First-principles data

ωB97M-V//ωB97X-D3(BJ) run on gas-phase abstraction Nb((CH3)3CN)(N(CH3)2)3 + CH3 → Nb((CH3)3CN)(CH3NCH2)(N(CH3)2)2 + CH4 (remark: this method missed its lab check on activation energies) finished: activation enthalpy at 298 K (from separated reactants, doublet path) = 33.2 kJ/mol
HSE06 run on tetragonal SrTiO3 (I4/mcm), Zn on Ti's site, net spin 0 μB at charge 0 and 1 μB at charge -1 (remark: one charge is never the lowest (negative U); one vibration describes it poorly; depends on the cell's size; may include a distortion of the host itself; from an extrapolated curve; such barriers missed their lab check, and real ones can be far lower) finished: classical capture barrier from the configuration-coordinate curves (electron capture at charge 0) = 0.32 eV, Marcus capture barrier (electron capture at charge 0) = 0.15 eV, Marcus capture barrier (hole capture at charge -1) = 0.39 eV
PBEsol ΔSCF on r2SCAN geometries run on a-HfO₂ between two TiN(001) contacts, N atom (bonded to 6 Ti at 2.06 to 2.13 Å; 3.5 Å from the defect's centre; 2.1 Å into the electrode from the electrode's outer plane) at interstitial H (3.2 Å into the electrode from the electrode's outer plane) in a stack (remark: atoms' shifts narrowly missed their lab check; one small model of the interface; the stack has a lower, rebuilt form) finished: core-level N 1s binding energy (from the Fermi level, calibrated to one measured line) = 397.57 eV, core-level N 1s binding-energy shift (relative to the mean line inside the electrode without the defect) = 0.21 eV, initial-state part of the N 1s shift (relative to the mean line inside the electrode without the defect) = 0.15 eV, final-state (screening) part of the N 1s shift (relative to the mean line inside the electrode without the defect) = 0.06 eV
LC-ωPBE-D3(BJ)/SMD//B3LYP-D4 run on aq. HO₂⁻ oxidation of SiH₂(SiH₃)-SiH₃ (Si-Si bond, Si cluster model), 2 additional explicit water molecules, 1 M etchant, stepwise oxidation (remark: this method missed its lab check) finished: Gibbs energy barrier at 25 °C (largest rise from the reactants or any minimum reached first) = 86.5 kJ/mol, log10 of the Eyring rate per bond in s⁻¹ (25 °C, 1 mol/L of etchant) = -2.4
HSE06 run on tetragonal (P42/nmc) HfO2 with Ba on 3.12% of the cation sites and Ta on 6.25% of the cation sites, stress-free, one quasi-random Hf29Ta2BaO64 cell (remark: not checked against measurements; the tetragonal cell is distorted, and is tetragonal only on average) finished: mean optical permittivity = 4.49
HSE06 run on ceria (CeO2) (Fm-3m), B on O's site (remark: this charge state isn't settled) finished: distance from the B atom to its nearest neighbour, O (charge +5) = 1.38 Å, displacement of the B atom from the lattice site (charge +5) = 1.47 Å
r2SCAN+rVV10 run on B1-phase GaN with Be occupying 16.7% and Si occupying 16.7% of cation sites, cell and ions relaxed to zero stress, single Ga₃₂Be₈Si₈N₄₈ SQS cell (remark: this method missed its lab check) finished: energy relative to the wurtzite phase = 880.6 meV per formula unit
HISS run on cubic ZnS, V(Zn), net spin moment: 0 μB for charge 0, 1 μB for charge -1 (remark: one charge is never the lowest (negative U); one vibration describes it poorly; such values missed their lab check) finished: effective phonon energy (charge 0, along the 0/-1 configuration coordinate) = 49 meV, Huang Rhys factor (charge -1, from the geometry of charge 0) = 87, effective phonon energy (charge -1, along the 0/-1 configuration coordinate) = 30 meV
r2SCAN run on interstitial O₂ molecule in a-GaZnO with Ga:Zn = 5:1, adjacent to a void, where the charge 0 state is a triplet O₂ molecule with no metal bound to either O (remark: a learned potential made the glass; not checked against measurements, and a related check on crystals missed; one site in one model) finished: transition level below conduction band (0/-2) = 0.62 eV, transition level below conduction band (0/-1) = 0.59 eV, transition level below conduction band (-1/-2) = 0.64 eV
HSE06 on r2SCAN geometries run on amorphous oxide of Ga and Zn in the atomic ratio 1:1, Zn atom (with a share of the trapped electrons; neighbours O at 2.00, 2.03 and 2.03 Å; nearest metal Ga at 2.36 Å; 2.88 Å from the defect) at interstitial H (charge -1; as a hydroxyl; nearest metals Ga at 2.5 Å, Ga at 2.6 Å, Zn at 2.6 Å, Zn at 2.9 Å and Zn at 3.4 Å) (remark: such values missed their lab check; a learned potential made the glass; metals trap two of the electrons; includes a lasting rearrangement of the glass) finished: quadrupole coupling C_Q of ⁶⁷Zn = -17.9 MHz, field-gradient asymmetry η = 0.21
r2SCAN on r2SCAN+rVV10 geometries run on a-SiO₂ functionalized with OH at 4.1 groups/nm², F atom (in F3Nb; bonded to Nb; one of 3 alike) of the adsorbed product of the step O-H* + O-NbF4* → (O)2NbF3* + HF (earlier: NbF5 monomer binds at O-H and loses F as HF), at a coverage of 0.69/nm² (remark: one small patch, and a learned potential made the glass; the surface is metastable, as it has a lower form; the product may have lower forms) finished: Bader charge of F (ground state) = -0.68 e, Bader charge of F (with the core hole, counting its charge) = 0.00 e, adsorbate's gain of Bader electrons with the core hole (which overstates the charge transfer) = 0.26, range of the initial-state F 1s shifts over the like atoms (highest less lowest) = 0.30 eV
PBEsol on HSE06 geometries run on zinc-blende GaAs, N(As)–O(As) center, charge 0, spin 1/2, about Cs symmetry, nucleus: As with 4 Ga at 2.45 to 2.46 Å, 6.28 Å from the atom with the most spin, mean of 2 alike (remark: this charge is never the stable one; the isotropic part lacks core polarization; in a test radical the isotropic part was over 25% off the all-electron value) finished: isotropic ⁷⁵As hyperfine coupling a = 40.4 MHz, axial ⁷⁵As hyperfine coupling b (A∥ = a + 2b) = 5.17 MHz
PBEsol ΔSCF on r2SCAN+rVV10 geometries run on bare Cu(111), surface Cu atom (bonded to 9 Cu, and to As of the adsorbate; 0.1 Å above the adsorbate-free surface's top heavy atom) beside intact adsorbed AsH2(tBu), coverage 1.14 per nm² (remark: its lab check passed, but had no case like this) finished: core-level Cu 2p3/2 binding energy (from the Fermi level, calibrated to one measured line) = 933.02 eV, core-level Cu 2p3/2 binding-energy shift (relative to the substrate's own line) = 0.21 eV
CCSD(T) with measured sublimation enthalpies run on reaction Rh(EtCp)(chd)(g) + 13/2 O3(g) → Rh(s) + C6H6(g) + 7 CO2(g) + 11/2 H2O(g), chd: 1,3-cyclohexadiene finished: reaction enthalpy at 298 K = -53.25 eV
r2SCAN run on niobium silicide NbSi₂ (P6₂22), C40-type, [0001] tensile loading, transverse and shear stresses relaxed finished: transverse strain (perpendicular to the load and to [2-1-10], at 15% tensile strain) = -2.2 %
transition-state theory with Eckart tunneling on r2SCAN-D4//ωB97X-D3(BJ) run on gas-phase ligand exchange Cu(dmap)2 + BCl3 → Cu(dmap)Cl + BCl2OCH(CH2N(CH3)2)(CH3), dmap: 1-dimethylamino-2-propoxide (remark: not checked against measurements; in ωB97M-V at 300 °C it's limited by collisions, so only an upper bound; overstated, as the saddle lies below the reactants) finished: log10 of the rate constant in cm³ molecule⁻¹ s⁻¹ (100 °C, high-pressure limit) = -9.6, log10 of the rate constant in cm³ molecule⁻¹ s⁻¹ (200 °C, high-pressure limit) = -9.6, log10 of the rate constant in cm³ molecule⁻¹ s⁻¹ (300 °C, high-pressure limit) = -9.5, log10 of the rate constant in cm³ molecule⁻¹ s⁻¹ (400 °C, high-pressure limit) = -9.5
TASK on r2SCAN geometries run on Pb-doped 4H-SiC (P6₃mc, 3.0×10²¹ cm⁻³, 6.25% of C sites substituted), periodic neutral impurity centers of 3m symmetry, hexagonal site with a first shell of 4 Si, pristine r2SCAN lattice vectors, non-SOC calculation (remark: not checked against measurements; the structure may be peculiar to so small a cell; another form is close in energy, and other methods may prefer it; the doped cell is a semimetal; the conduction band edge is ill-defined) finished: shift on doping of the lowest level into which the conduction band edge splits = -3.246 eV, spectral weight of the lowest level into which the conduction band edge splits = 8 %, shift on doping of the second-lowest level into which the conduction band edge splits = -0.284 eV, spectral weight of the second-lowest level into which the conduction band edge splits = 15 %, shift on doping of the third-lowest level into which the conduction band edge splits = 0.090 eV, spectral weight of the third-lowest level into which the conduction band edge splits = 34 %
dielectric-dependent r2SCAN hybrid on r2SCAN geometries run on Si (Fd-3m), Cd_Si at the extrinsic Frank partial, Burgers vector 1/3⟨111⟩, line along ⟨110⟩, fault plane (111), core structure: 5/7 ring, with every atom fourfold, one defect per 15.4 Å of line (remark: the same calculation in r2SCAN missed its lab check) finished: binding energy to the dislocation (positive if they attract, Fermi level at mid-gap, charge 0 at the core and -1 in the bulk) = 2.40 eV
HISS run on zinc-blende SiGe, V(Ge)–V(Ge) center, atomically ordered alloy, net magnetization 1 μB/cell (q = -1), 0 μB/cell (q = -2) (remark: the same atoms are lower as another defect; such values missed their lab check) finished: vertical emission energy if radiative (electron capture at charge -1) = 0.16 eV, vertical photoionization energy (electron release from charge -2) = 0.67 eV, vertical emission energy if radiative (hole capture at charge -2) = 0.68 eV, vertical photoionization energy (hole release from charge -1) = 1.19 eV
HSE06 on r2SCAN geometries run on amorphous oxide of In and Ga in the atomic ratio 1:1, In atom (bonded to 5 O; 2.91 Å from the defect) at an O vacancy holding one H (charge +1; as H on metal; the missing O was bonded to 2 In and 2 Ga; nearest metals Ga at 2.1 Å, In at 2.2 Å, Ga at 2.4 Å, In at 2.9 Å and In at 3.4 Å) (remark: such values missed their lab check, which had only other elements; a learned potential made the glass; the structure isn't a minimum in HSE06; the sign means little, as η is near 1) finished: quadrupole coupling C_Q of ¹¹⁵In = -227 MHz
r2SCAN run on amorphous multicomponent oxide with In, Ga and Zn cations in a mole ratio of 3:2:1, In atom (neighbours O at 2.13, 2.14, 2.19 and 2.23 Å; H at 1.83 Å; nearest metal Ga at 2.96 Å; 1.83 Å from the defect) at an O vacancy holding one H (charge -1; as H on metal; the missing O was bonded to 2 In and 1 Ga; nearest metals Ga at 1.7 Å, In at 1.8 Å, In at 2.2 Å, Ga at 3.1 Å and Ga at 3.4 Å) (remark: such values missed their lab check, which had only other elements; a learned potential made the glass; it may ionize in a larger cell; metals trap two of the electrons, and in HSE06 such forms are almost never as stable as charge +1) finished: quadrupole coupling C_Q of ¹¹⁵In = -170 MHz, field-gradient asymmetry η = 0.85
RPBE//rev-vdW-DF2 run on reaction Ru(hfac)2(CO)2(g) + 4 N2H4(g) → Ru(s) + 6 HCN(g) + 6 CO(g) + N2(g) + 12 HF(g), hfac: hexafluoroacetylacetonate (remark: this method missed its lab check, putting depositions too far uphill) finished: electronic reaction energy = 2.34 eV, reaction free energy with each gas at 1 bar (200 °C) = -14.31 eV, reaction free energy with each gas at 1 bar (300 °C) = -17.42 eV, reaction free energy with each gas at 1 bar (400 °C) = -20.52 eV
G0W0@ωB97X-D3(BJ)//ωB97X-D3(BJ) run on gaseous Hf(NMe2)3(NEtMe), name: tris(dimethylamido)(ethylmethylamido)hafnium (remark: not checked against measurements) finished: binding energy of occupied level 1 (counted from the highest, with levels of like energy grouped) = 7.8 eV, binding energy of occupied level 2 (counted from the highest, with levels of like energy grouped) = 8.1 eV, binding energy of occupied level 3 (counted from the highest, with levels of like energy grouped) = 8.5 eV, binding energy of occupied level 4 (counted from the highest, with levels of like energy grouped) = 10.8 eV, binding energy of occupied level 5 (counted from the highest, with levels of like energy grouped) = 11.2 eV, binding energy of occupied level 6 (counted from the highest, with levels of like energy grouped) = 12.4 eV
r2SCAN run on Hf (P6₃/mmc), under uniaxial tension along [2-1-10], all other stress components relaxed finished: true tensile stress (at 1% tensile strain) = 1.53 GPa, true tensile stress (at 2.5% tensile strain) = 3.55 GPa, true tensile stress (at 5% tensile strain) = 6.10 GPa, true tensile stress (at 6.2% tensile strain) = 6.77 GPa, true tensile stress (at 6.9% tensile strain) = 6.87 GPa, true tensile stress (at 7.5% tensile strain) = 6.81 GPa
ωB97M-V/C-PCM//B3LYP-D4 run on the aqueous cleavage of the Si-O bond of Si(C2H5)(CH3)2-OSiH3 (a cluster model of a silylated oxide or low-k film) by F⁻, 3 further explicit waters, etchant at 1 mol/L, an alternative to the lowest path found, direct path with no adduct (remark: this method missed its lab check) finished: Gibbs energy barrier at 25 °C (largest rise from the reactants or any minimum reached first) = 104.5 kJ/mol
HSE06 on r2SCAN geometries run on amorphous oxide of In and Zn in the atomic ratio 1:2, O atom (bonded to 1 In and 2 Zn; 3.49 Å from the defect) at an O vacancy (charge +2; the missing O was bonded to 2 In and 2 Zn; nearest metals Zn at 2.2 Å, Zn at 2.7 Å, In at 2.8 Å, In at 3.0 Å and Zn at 3.1 Å) (remark: such values missed their lab check; a learned potential made the glass) finished: quadrupole coupling C_Q of ¹⁷O = 2.94 MHz
HSE06 run on cubic Y₂O₃, Co(Y), 6-fold O-coordinated Y site, mean distance 2.28 Å, total magnetic moment 6 μB for q = +2 and 5 μB for q = +1, metastable configuration for q = +1 (remark: the same atoms are lower as another defect; the spin is unsure) finished: transition level above valence band (+2/+1) = 0.65 eV, transition level below conduction band (+2/+1) = 5.01 eV
LAK on r2SCAN geometries run on amorphous multicomponent oxide with In, Ga and Zn cations in a mole ratio of 1:2:1, In atom (neighbours O at 2.08, 2.10, 2.15, 2.20, 2.36 and 2.54 Å; nearest metal Ga at 3.06 Å; 4.1 Å from the defect) at an O vacancy holding one H (charge 0; as H on metal; the missing O was bonded to 1 In, 1 Ga and 1 Zn; nearest metals Zn at 1.7 Å, Ga at 2.0 Å, In at 2.6 Å, Ga at 3.1 Å and Ga at 3.3 Å) (remark: a learned potential made the glass; it may ionize in a larger cell; this form is never the stable one in HSE06) finished: net s spin on the atom (in its PAW sphere) = 0.002 electrons, net p spin on the atom (in its PAW sphere) = 0.000 electrons, net d spin on the atom (in its PAW sphere) = 0.000 electrons
r2SCAN run on palladium silicide Pd₂Si (P-62m), Al hopping between interstitial positions (remark: not checked against measurements; a lower path may be missing) finished: migration barrier (along [001]) = 3.35 eV, upper bound on the migration barrier (in all three dimensions) = 3.59 eV, solution energy at the highest saddle (against bulk Al) = 2.65 eV
r2SCAN+rVV10 run on single Cu adatom on monolayer h-BN under 1.5% of biaxial tension finished: distance to the nearest B atom (at the easiest hop's saddle) = 2.24 Å, height above the clean surface's outermost atom (at the easiest hop's saddle) = 2.19 Å, Bader charge (at the easiest hop's saddle) = 0.03 e, magnitude of its Hirshfeld spin moment (at the easiest hop's saddle) = 0.79 μB
HSE06 on r2SCAN+rVV10 geometries run on polar orthorhombic (Pca21) Hf₀.₅Zr₀.₅O₂, coherent with the (101) plane of the polar phase at +3% biaxial strain, in its own most stable orientation, one SQS supercell (Hf₁₆Zr₁₆O₆₄) (remark: not checked against measurements) finished: calculated band gap = 5.6 eV
r2SCAN run on dangling bond on a Ga atom back-bonded to two As and one O, near the interface between Al₂O₃ and GaAs(001) terminated by Ga, 0.8 Å into the GaAs from interface 1, the upper cation-terminated (001) face of GaAs against Al2O3, total charge 0, reaction: among the atoms of Ga-H + H′2, a step that breaks Al-H and H-H and forms Ga-H and H-H (remark: one path at one site in one model; the start was held apart, and is no minimum; not checked against measurements) finished: energy of the initial state relative to the neutral passivated site alone and H2 in the gas = 1.67 eV